{"compound": "surface-hydroxylated bixbyite-structured In2O3(111) bearing 3.4 bridge-bonded OH per nm²", "system": "surface In atom (bonded to 5 O, and to N of the adsorbate; 1.6 Å below the adsorbate-free surface's top heavy atom) beside the adsorbed product of the step O-H* + ZrCp(NMe2)3 → O-Zr(C5H5)(NMe2)2* + HNMe2, coverage 0.56 per nm²", "method": "r2SCAN on r2SCAN+rVV10 geometries", "remark": "the product may have lower forms", "ground-state QTAIM charge of In [e]": 1.88, "final-state Bader charge of In, including the core-hole charge [e]": 2.28}